DFT results

W at the Σ3 (112)[1-10] symmetric tilt grain boundary (coherent twin) in bcc Mo, substituting for Mo, 2.74 solute atoms per nm² | r2SCAN meta-GGA (remark: the solute's site lies off the boundary plane) | minimum W-Mo distance: 2.73 Å | Bader charge on the tungsten solute: -0.17 e | expansion normal to the boundary relative to the clean boundary: 0.00 Å